1. 1,3-cyclohexadiene adsorbed on Mo(110) precovered with 2.9 (CH$_{3}$)$_{3}$CN per nm², 1.75 nm² cell, chd: 1,3-cyclohexadiene: optB88-vdW//rev-vdW-DF2 (remark: the same calculation in rev-vdW-DF2 missed its lab check on clean surfaces; the clean surface's cell may differ in width) coverage-induced change in adsorption energy from the clean surface (positive if weaker) 1.23 eV
2. H$_{2}$O* on hfac-precovered Ru(0001) (1.3 hfac/nm²), 1.59 nm² cell, hfac: hexafluoroacetylacetonate: r2SCAN+rVV10//rev-vdW-DF2 (remark: the same calculation in rev-vdW-DF2 missed its lab check on clean surfaces; the clean surface's cell may differ in width) coverage-induced change in adsorption energy from the clean surface (positive if weaker) -0.60 eV